Computed values

optB88-vdW gives ordered Hf₀.₅Zr₀.₅Cu [P4mm, No. 99] an atomic volume of 17.2 A^3/atom.

GGA-PBEsol gives ordered CaCuSi₀.₅Ge₀.₅ [P6̄m2, No. 187] a formation energy of -0.42 eV per atom.

HSE06 hybrid DFT predicts that MgHgSi2Sb4 [I-4] has a computed lowest direct band-gap energy E_dir of 0.773 eV.

r2SCAN+SOC gives InHf₃ [Pm3̄n, No. 223] (at 6 GPa) a DOS near EF (about ±0.2 eV) of 0.765 states/eV per atom.